Simulation summary

DFT-r2SCAN run on rhombohedral SnSiO₃ (R3̄), neutral interstitial O, 30 atoms per supercell finished: max. displacement of host atoms = 0.190 Å
MACE-MPA-0 (machine-learned potential) run on La3AuAl3Si2 (P-62m) finished: average volume per atom = 22.1 Å³ per atom
mTASK run on hexagonal lead(II) selenide (PbSe) (P6₃/mmc), (112̄0) surface plane, 6.3 Å thick finished: ionization potential = 4.00 eV
DFT-PBEsol run on tetragonal K₂MgCl₂I₂ (I4/mmm), S dopant on a Cl site, 1 in every 10 substituted finished: substitution energy = 2.71 eV